{"compound": "otherwise clean Si(001)-(2×1) with one P substituent in the nearest equivalent top site unbonded to the site", "system": "reaction SiH2* → SiH* + H* (decomposition of an adsorbed fragment; the group's H moves to a surface Si atom that is bonded to its site) bridging neighbouring atoms of two dimers in one row (Si and Si), surface cell area 2.36 nm²", "method": "r2SCAN+rVV10", "remark": "this method missed its lab check on barriers", "activation energy E_a [eV]": 1.04}
{"compound": "amorphous InGaO_x (In/Ga = 3/1)", "system": "18 Ga atoms, melt-quench model no. 2, without defects", "method": "LAK on r2SCAN geometries", "remark": "such values missed their lab check; a learned potential made the glass", "mean abs(C_Q) of Ga-71 over all sites [MHz]": 15.5, "mean abs(C_Q) of ⁷¹Ga (12 sites, Ga–O CN = 4) [MHz]": 16.5, "mean abs(C_Q) of ⁷¹Ga (6 sites, Ga–O CN = 5) [MHz]": 13.7}
{"compound": "gas-phase dissociation Rh(NH2)(chd)⁺ → Rh(NH2)⁺ + chd", "system": "chd: 1,3-cyclohexadiene", "method": "ωB97M-V//ωB97X-D3(BJ)", "remark": "not checked against measurements", "energy of dissociation at 0 K [eV]": 3.14}
{"compound": "adsorbate-free monoclinic WO3(001) surface", "system": "ordered monolayer of the phosphonic acid C18H39O3P (R-PO(OH)2 → RPO3H* + H*, R = octadecyl, H* on a surface anion), molecules packed at 1.84 per nm², 1 to a cell", "method": "rev-vdW-DF2", "remark": "protons moved, so the layer isn't quite the equation's product", "number of tail bonds in the gauche conformation [per cell]": 0, "average number of bonds formed with the substrate [per molecule]": 1, "adsorbate–surface O–W bond length [angstrom]": 2.12}
{"compound": "vacancy-compensated Sc-doped Pca2₁ HfO2, Sc on 6.25% of cation sites and vacancies on 1.56% of O sites", "system": "ε_biax = -1%, (001) film, one Hf30Sc2O63 SQS, monodomain, axes: 1 long, 3 along P (P = 0 in fluorite)", "method": "DFT (PBEsol)", "remark": "not checked against measurements", "effective piezoelectric coefficient d33,f of a clamped film along the film normal [pm/V]": -2.27}
{"compound": "free-standing α-PbO2-type (Pbcn) GeO2(001) slab with 5 cation layers", "system": "Miller indices referred to a 4.3 × 5.3 × 4.8 Å cell, clean surface", "method": "r2SCAN+rVV10", "remark": "not checked against measurements", "average bond distance in metal layer 1 counting inward from the surface (mean of top and bottom) [angstrom]": 1.828, "average bond distance in metal layer 2 counting inward from the surface (mean of top and bottom) [angstrom]": 1.892, "average bond distance in metal layer 3 counting inward from the surface (mean of top and bottom) [angstrom]": 1.887}
{"compound": "the gas-phase dissociation BuPO3H2 → nBu + PO(OH)2", "system": "parent molecule: butylphosphonic acid", "method": "r2SCAN-D4//ωB97X-D3(BJ)", "remark": "not checked against measurements", "bond dissociation energy at 0 K [eV]": 3.52}
{"compound": "organosilicate glass (SiCOH) with CH3/Si = 1 (Si22C22O33H66 model)", "system": "one He atom, most stable site in a single supercell, center 2.73 Å from the nearest unperturbed host atom, shortest guest–host distance d(He–H) = 2.74 Å", "method": "PBE0-D3(BJ) on r2SCAN+rVV10 geometries", "remark": "not checked against measurements; the glass is a bond-switching model", "solution energy (relative to the free gas, negative if bound) [eV]": -0.04}
{"compound": "gas-phase dissociation AlF3(py) → AlF2(py) + F", "system": "py: pyridine", "method": "ωB97M-V//ωB97X-D3(BJ)", "remark": "not checked against measurements", "bond dissociation energy at 0 K [eV]": 7.22}
{"compound": "clean (0001) facet of Ru", "system": "tetrakis(dimethylamido)hafnium adsorbed on a full inhibitor layer of 1-hexyne (bound by BuCCH → C6H9* + ½ H2; 6.3 per nm²), 1.57 nm² surface unit cell", "method": "transition-state theory on optB88-vdW//r2SCAN+rVV10", "remark": "not checked against measurements; with estimated vibrations", "log10(k_des/s⁻¹) for molecular desorption at 150 °C": 10.7, "log10(k_des/s⁻¹) for molecular desorption at 250 °C": 12.4}
{"compound": "amorphous InGaZnO4 (cooled at 3 K/ps)", "system": "Ga atom (bonded to 5 O at 1.84 to 2.29 Å), defect-free, quenched sample 4", "method": "LAK on r2SCAN geometries", "remark": "such values missed their lab check; a learned potential made the glass", "⁷¹Ga quadrupolar coupling constant C_Q [MHz]": 17.5}
{"compound": "Li4Ba3Sb4 (lithium barium antimonide)", "space_group": "Immm", "system": "relaxed using the r2SCAN functional, a the shortest axis and c the longest", "method": "LAK", "remark": "without dispersion, so weakly bound layers or chains may lie too far apart; its Fermi surface is small, so slight doping could change this greatly; it has a gap, or nearly one, in some functional, so may be no metal", "average Fermi velocity [×10⁵ m/s]": 2.43}
{"compound": "intermediate minimum on the potential energy surface for the gas-phase ligand exchange TiCl4 + AlH3 → TiHCl3 + AlH2Cl", "system": "singlet, both breaking and forming bonds present", "method": "ωB97X-D3(BJ)", "Ti–Cl separation for the bond that undergoes scission in the reaction [angstrom]": 2.37, "Mayer bond index of the Ti-Cl bond that the reaction cleaves": 0.69, "Al–H separation for the bond that undergoes scission in the reaction [angstrom]": 1.67, "Mayer bond index of the Al-H bond that the reaction cleaves": 0.46, "distance between the Ti and H atoms that become bonded in the reaction [angstrom]": 1.85, "titanium-hydrogen bond order from Mayer analysis for the bond that the reaction forms": 0.48}
{"compound": "B2 RuAl", "system": "Cr_Al", "method": "DFT (PBEsol)", "remark": "not checked against measurements", "elastic dipole P, with P_ij = P δ_ij (positive for expansion of the host) [eV]": -2.2}
{"compound": "low quartz (SiO2)", "system": "S_O-F_i associate, charge 0, C1 symmetry, atom: the defect's F, with 1 Si as neighbours", "method": "r2SCAN meta-GGA", "maximum eigenvalue of the atom's 3×3 on-site Hessian block (all other atoms frozen) [eV/Å²]": 36.0, "middle eigenvalue of the on-site force-constant matrix with all other atoms held fixed [eV/Å²]": 5.79, "minimum principal value of the onsite force-constant tensor Φ_ii (all other atoms clamped) [eV/Å²]": 4.75}
{"compound": "gas-phase reaction CI2 → CI + I", "method": "a collision-limit estimate on PBE0-D3(BJ)", "remark": "not checked against measurements", "log10 of the upper limit to the high-pressure-limit rate constant (s⁻¹) at 200 °C": -6.6, "log10 of the upper limit to the high-pressure-limit rate constant (s⁻¹) at 300 °C": -2.7, "log10 of the upper limit to the high-pressure-limit rate constant (s⁻¹) at 400 °C": 0.0}